* TiSSe (P3m1), sheet, 1 layer: PBE+D3(BJ) energy of cleavage 0.53 J/m2
* In$_{4}$Se$_{3}$S (#8), atomically thin sheet, 1 layer: r2SCAN+D3(BJ) energy of cleavage 0.25 J/m2
* Sb$_{2}$Se$_{3}$ (#62), atomically thin sheet, 1 layer: PET-OMAD-S+D3(BJ) (machine-learned potential) energy of cleavage 0.90 J/m2
* monoclinic AlCl₃ (aluminium chloride) (C2/m, #12), sheet, 2 layers thick: PET-OMat-S+D3(BJ) (machine-learned potential) energy of cleavage 0.19 J/m2
* FeS (#129), atomically thin sheet, 2 layers: PBE+D3(BJ) (remark: doubtful) energy of cleavage 0.53 J/m2
* SiS$_{2}$ (#137), atomically thin sheet, 3 layers: r2SCAN+D3(BJ) energy of cleavage 0.31 J/m2
* Mo$_{2}$SSe$_{3}$ (#31), atomically thin sheet, 1 layer: PET-OMAD-S+D3(BJ) (machine-learned potential) energy of cleavage 0.87 J/m2
* Bi$_{2}$Sb$_{2}$SeS$_{3}$Te$_{2}$ (#6), atomically thin sheet, 1 layer: PET-OMAD-S+D3(BJ) (machine-learned potential) energy of cleavage 0.62 J/m2